- monoclinic hafnium oxide [P21/c, monoclinic], (Lu_Hf + V_O) complex, O site with Hf coordination number 3 and average bond distance 2.08 Å, supercell moment 1 μB for charge 0, 0 μB for charge -1: r2SCAN + one-dimensional multiphonon theory with HSE06 coupling (remark: such values missed their lab check badly, and real capture can be far faster) direct multiphonon electron capture cross-section at 300 K, charge state 0 5e-16 cm²
- hexagonal Ti2AlN [P63/mmc, hexagonal], diffusion of interstitial Nb: r2SCAN (remark: not checked against measurements) migration barrier within the (001) plane 0.66 eV, formation energy of the highest transition state for Nb migration, referenced to bulk Nb 3.82 eV
- a free-standing (101) film of 6 cation layers cut from tetragonal (P42/nmc) ZrO2, indexed on a 3.6 × 3.6 × 5.2 Å cell, bare, doped with 1 Y for Zr and 1 interstitial H per 45 Å² cell, dopants in the outermost cation layer: r2SCAN+rVV10 (remark: not checked against measurements) mean Y ECoN 6.5, average Y bond length 2.306 Å, ⟨q_Bader⟩ of Y 2.27 e, d_min(Y–H) 3.19 Å, mean Δ(bond vector) far from dopants 0.01 Å
- reaction of W(C6H6)2 gas with 6 HCHO gas to form solid tungsten, 6 C2H2(g), 6 CO(g) and 6 H2(g): r2SCAN+rVV10//rev-vdW-DF2 (remark: this method missed its lab check, putting depositions too far uphill) electronic energy of reaction 15.10 eV, thermodynamic driving force as ΔG of reaction at 200 °C, each gas at 1 bar 5.74 eV, thermodynamic driving force as ΔG of reaction at 300 °C, each gas at 1 bar 4.11 eV, thermodynamic driving force as ΔG of reaction at 400 °C, each gas at 1 bar 2.46 eV
- α-cristobalite SiO2(101) surface with 4.9 single silanol groups per nm², N atom (in C4H14HfN3; bonded to 2 C and Hf; one of 2 alike) of the adsorbed product of the step O-Hf(C5H5)(NMe2)2* + NH3 → O-Hf(NH2)(NMe2)2* + CpH (earlier: HfCp(NMe2)3 binds at O-H and loses NMe2 as HNMe2), adsorption density 0.61 nm⁻²: r2SCAN ΔSCF on r2SCAN+rVV10 geometries (remark: not checked against measurements; the product may have lower forms) core-level shift of N 1s, referenced to N bonded to 2 C and Hf in isolated HfCp(NMe2)3, mean of 3 such atoms 0.15 eV, N 1s ΔE_i, initial-state part, relative to N bonded to 2 C and Hf in gaseous HfCp(NMe2)3, averaged over 3 such atoms 0.53 eV, final-state effect in the N 1s core-level binding energy shift with respect to N coordinated to 2 C and Hf in gas-phase (C5H5)Hf(NMe2)3, averaged over 3 such atoms -0.38 eV
- amorphous Ga-Zn mixed oxide with a molar Ga-to-Zn ratio of 5:1, Ga atom (bonded to 4 O; to 5 O without the defect; 3.02 Å from the defect) at interstitial H (charge -1; as H on metal; nearest metals Ga at 1.6 Å, Ga at 1.6 Å, Ga at 2.9 Å, Ga at 3.0 Å and Ga at 3.3 Å): HSE06 on r2SCAN geometries (remark: such values missed their lab check; a learned potential made the glass; usually not the lowest form at this charge) ⁷¹Ga quadrupole coupling constant (C_Q) -14.8 MHz
- wurtzite GaN with Ca on 16.7% of the cation sites and Si on 16.7% of the cation sites, (0001) film at 0% biaxial strain, one quasi-random Ga32Ca8Si8N48 cell, uniform polarization reversal through the layered hexagonal structure: r2SCAN+rVV10 V/N_cation at the transition state 23.06 Å3, c/a ratio at the transition state 1.576, calculated E_g (at the transition state) 1.6 eV
- dissociation of adsorbed H2O2 into 2 adsorbed OH on Ir(111) with 2.9 preadsorbed CH2CHCH2 per nm², slab area 1.03 × 10⁻¹⁴ cm² per cell: r2SCAN+rVV10//rev-vdW-DF2 (remark: the same calculation in rev-vdW-DF2 missed its lab check on clean surfaces' barriers; it binds differently on the clean surface) ΔE_a,app (covered − clean), with gas-phase reference states 0.08 eV
- (001) CuCl2 surface, reaction Cu(CH3COO)* + Cl* → Cu vacancy + CuCl(CH3COO)(g) at a top Cu atom (originally bonded to 4 Cl), periodic surface cell, 1.67 nm² in area: rev-vdW-DF2//r2SCAN+rVV10 (remark: not checked against measurements; a lower magnetic state may exist; its electronic state is in doubt) etch product desorption energy 2.28 eV
- HfSiO4 [I41/amd], Al on Si's site next to interstitial H, in its lowest form at each charge: HSEsol (remark: not checked against measurements) relaxation volume of the defect with charge 0 5.3 Å3, rate of change of formation energy with (001) in-plane biaxial tensile strain at charge 0 -63 meV/%, lowest slope of formation energy vs. tensile strain among defect orientations, uniaxial stress along [100], charge 0 -60 meV/%, dE_f/dε for uniaxial stress ∥ [100] (ε > 0 in tension, q = 0, max. over orientations) 0 meV/%
- metathesis reaction SiH2I2 + SiCl(CH3)3 → SiH2ClI + SiI(CH3)3 in the gas phase: r2SCAN-D4//ωB97X-D3(BJ) (remark: not checked against measurements) 298 K activation enthalpy for the singlet channel measured from the separated-reactant asymptote 162.0 kJ/mol
- o-Hf0.5Zr0.5O2(100) on a-SiO2, O atom (bonded to 1 Si at 1.61 Å, 1 Zr at 2.16 Å and 1 Hf at 2.60 Å; 3.0 Å from the defect's centre; 0.3 Å into the amorphous SiO2 from the interface) at an O vacancy with added Cl (charge -1; 0.6 Å into the orthorhombic Hf0.5Zr0.5O2 from the interface) in a stack: PBEsol ΔSCF on HSE06 geometries (remark: atoms' shifts narrowly missed their lab check; one small model of the interface; the alloy is an ordered stand-in) O 1s CLS vs. the same atom with the defect absent -0.53 eV, initial-state O 1s binding energy shift relative to the same atom in the defect-free structure -0.46 eV, final-state component of the O 1s CLS vs. the same atom in the defect-free cell -0.07 eV
- amorphous Ga-Zn mixed oxide with a molar Ga-to-Zn ratio of 1:2, Zn atom (bonded to 4 O; 3.25 Å from the defect) at an O vacancy holding one H (charge +1; as H on metal; the missing O was bonded to 1 Ga and 3 Zn; nearest metals Zn at 1.7 Å, Zn at 2.3 Å, Zn at 2.5 Å, Zn at 2.6 Å and Ga at 3.3 Å): r2SCAN (remark: not checked against measurements; a learned potential made the glass; includes a lasting rearrangement of the glass; without the cell's charged background, about 0.2 eV higher per unit of positive charge; with the core hole its sign may differ) initial-state ΔBE(Zn 1s) vs. the Zn mean in the defect-free film -0.15 eV, defect-induced initial-state shift in the Zn 1s binding energy of the same atom 0.28 eV
- scission of surface-bound CCO into surface-bound CO and a carbon adatom on the Al/Ru termination of RuAl(110): rev-vdW-DF2 (remark: this method missed its lab check) reaction barrier measured from the adsorbed reactant 0.40 eV
- rock-salt magnesium oxide, (Ga_Mg + V_Mg) complex, charge +1, spin 1, about C2v symmetry, nucleus: O with 5 Mg at 2.02 to 2.06 Å, 3.06 Å from the atom with the most spin, mean of 2 alike: HSE06 p-orbital spin population in the atom's PAW sphere 0.053 electrons
- amorphous In-Ga mixed oxide with a molar In-to-Ga ratio of 1:5, O atom (bonded to 1 In and 2 Ga; 3.51 Å from the defect) at an O vacancy (charge +2; the missing O was bonded to 3 Ga; nearest metals Ga at 1.7 Å, Ga at 2.1 Å, Ga at 2.2 Å, Ga at 2.5 Å and Ga at 3.3 Å): r2SCAN (remark: such values missed their lab check; a learned potential made the glass; the sign means little, as η is near 1) oxygen-17 quadrupolar coupling C_Q -4.55 MHz, EFG tensor asymmetry 0.99
- rutile TiO2 [P42/mnm], F on O's site next to F on O's site, charge +1, spin 1/2, about C1 symmetry, nucleus: O with 3 Ti at 1.86 to 2.02 Å, 2.02 Å from the atom with the most spin: DD-PBE0 on HSE06 geometries (remark: this charge is never the stable one) a_iso(¹⁷O) 5.46 MHz, ¹⁷O dipolar hyperfine coupling T (A∥ = a_iso + 2T) -2.42 MHz, site spin magnetisation (Voronoi-cell integration) 0.012 electrons
- third transition state in the aqueous cleavage of the In-O bond of In(OH)2(H2O)-OSi(OH)3 (a cluster model of a silicate of In) by HF with H3O⁺, 3 further explicit waters, etchant at 1 mol/L, its parts already together, a path on which the metal first binds the new group; at this point: In-O breaks: B3LYP-D4/C-PCM r(In–O_leaving) 2.645 Å, magnitude of the imaginary frequency ν‡ 56 cm^-1
- near-interface H_i at the GaN(0001)/pseudomorphic Al0.5Ga0.5N interface, 0.1 Å into the Al0.5Ga0.5N from interface 2, the N face, (000-1), of GaN against Al0.5Ga0.5N, bonded to 1 Ga + 1 N at charge +1, bonded to 2 Al + 1 Ga at charge -1: HISS (remark: one site in one model; the same calculation in HSE06 missed its lab check) effective correlation energy U for defect charge q = 0 -2.06 eV
- Ta(110) with 0.8×10¹⁴ Cl/cm² on its terrace, etch step *TaCl + *Cl → TaCl2(g) (the Ta is an adatom, and takes Cl from the terrace), periodic surface cell, 1.23 nm² in area: r2SCAN+rVV10 ZPE correction to the activation energy -0.01 eV
- cubic Ni3Si (trinickel silicide) [Pm-3m, cubic], rhodium impurity atoms dissolved, rich limits from the elemental reference phases or the onset of spontaneous vacancy formation, neglecting secondary compound phases: RPBE on r2SCAN geometries (remark: the same calculation in r2SCAN missed its lab check; this route is in doubt) Ni-rich equilibrium activation enthalpy of diffusion via V_Ni, with its most stable site as the zero of energy 2.38 eV, equilibrium E_a for Ni-vacancy-assisted diffusion from the ground-state site, Si-rich 1.82 eV
- Si0.5Ge0.5(100)-(2×1):H surface (initially one H per dimer atom) with HF added at a coverage of 2.4 nm⁻², recoil ejection of H from the surface, H atom 1.66 Å below the topmost atom, with 1 H-Ge bond to the surface, 3.349 eV recoil along the outward surface normal, 1.22 nm² cell, 0 K, single trajectory: r2SCAN molecular dynamics attractive force drawing H back to the surface after 2.25 fs 2.70 eV/Å, attractive force drawing H back to the surface after 5.24 fs 2.22 eV/Å, attractive force drawing H back to the surface after 9.71 fs 0.70 eV/Å, attractive force drawing H back to the surface after 16.05 fs 0.28 eV/Å, attractive force drawing H back to the surface after 24.2 fs 0.10 eV/Å
- initially bare tetragonal SrTiO3(001), TiO2-ended, after replacing 9.9 O per nm² by S, periodic surface cell, 1.21 nm² in area: HSE06//r2SCAN+rVV10 (remark: a rebuilt layer, which a real surface needn't reach) change in vacuum level on surface modification, aligned to the potential in the slab interior 0.95 eV
- amorphous In-Ga-Zn-O (In:Ga:Zn = 1:4:1), O atom (bonded to 2 Ga and 1 Zn; 2.88 Å from the defect) at an O vacancy holding two H (charge 0; as two H on metals; the missing O was bonded to 3 Ga; nearest metals Ga at 2.1 Å, Ga at 2.3 Å, Ga at 2.9 Å, Zn at 3.0 Å and Ga at 3.2 Å): LAK on r2SCAN geometries (remark: such values missed their lab check; a learned potential made the glass; includes a lasting rearrangement of the glass) oxygen-17 quadrupolar coupling C_Q 5.13 MHz
- tellurantimony (antimony telluride), Re_Sb center: r2SCAN+rVV10 with HSE06 band edges (remark: a lower state may be missing; this method missed its lab check) max. stable charge state q 1 e
- pristine Ru(0001), band of the C-C stretch of CH3 bonded to C (2 modes per cell) at the reacting site before the step ZnEt* → Zn* + Et* (earlier: ZnEt2 dissociates at its bond to Et), computational cell 1.0 nm² in area: rev-vdW-DF2 (remark: not checked against measurements) infrared intensity per cell for polarization perpendicular to the surface 2.9 km/mol
- AlCl3 on Al-terminated NiAl(100): RPBE//rev-vdW-DF2 (remark: the same calculation in rev-vdW-DF2 missed its lab check on binding energies) harmonic free energy of adsorption at 10 Pa and 200 °C -0.63 eV, harmonic free energy of adsorption at 10 Pa and 300 °C -0.38 eV, harmonic free energy of adsorption at 10 Pa and 400 °C -0.14 eV
- Si2N2O [Cmc21], Cu on Si's site, net spin 2 μB at charge -1 and 1 μB at charge -2: HSE06 (remark: such barriers missed their lab check, and real ones can be far lower) E_b (Marcus), hole capture, q = -2 1.28 eV
- AlHF2(ads) → AlHF(ads) + F(ads) on the Pt(111) surface: rev-vdW-DF2 (remark: this method missed its lab check; no saddle was found on the path) barrier along the proposed path, relative to the adsorbed reactant 1.22 eV, highest energy on the proposed pathway, relative to the vapour-phase reactant 0.31 eV
- amorphous In-Ga-Zn-O (In:Ga:Zn = 10:1:1), O atom (neighbours Zn at 2.05 Å (which has 4 O), In at 2.21 Å (5 O), In at 2.22 Å (5 O), In at 2.27 Å (5 O); 1.64 Å from the defect) at an O vacancy (charge +2; the missing O was bonded to 2 In and 1 Zn; nearest metals Zn at 1.9 Å, In at 2.2 Å, In at 2.3 Å, In at 3.2 Å and In at 3.5 Å): r2SCAN (remark: not checked against measurements; a learned potential made the glass; without the cell's charged background, about 0.2 eV higher per unit of positive charge; with the core hole its sign may differ) initial-state ΔBE(O 1s) vs. the O mean in the defect-free film 0.81 eV, defect-induced initial-state shift in the O 1s binding energy of the same atom 0.78 eV
- thermal ALD of MoSi2 on the Si-terminated MoSi2(10-11) surface of the hexagonal phase, with MoOCl4, SiCl4 and H2 as first, second and third reactants, doses: 10 Pa for 2 s then 100 Pa for 10 s then 100 Pa for 10 s, with 5 s purges: a mean-field microkinetic model on rev-vdW-DF2 (worse than guessing on published processes) (remark: this model missed its lab check; some by-products' volatility is assumed; saturation is unsure, as dense layers rebuild the surface; etching; that may be false, as this functional puts deposition too far uphill) net GPC (Mo, 300 °C) -0.88 atoms/nm², net GPC (Si, 300 °C) -1.8 atoms/nm², net GPC (Mo, 400 °C) -0.39 atoms/nm², net GPC (Si, 400 °C) -0.78 atoms/nm²
- clean Ge(100)-p(2×2) with buckled dimers, surface Ge atom (bonded to H and 3 Ge; 0.5 Å below the adsorbate-free surface's top heavy atom) beside reacted H2Se (split into HSe (on Ge) and H (on Ge)), adsorption density 0.78 nm⁻²: r2SCAN+rVV10 (remark: other products may be lower) germanium–hydrogen bond length 1.53 Å, d_min(Ge–Ge) 2.45 Å, longest Ge–Ge bond 2.50 Å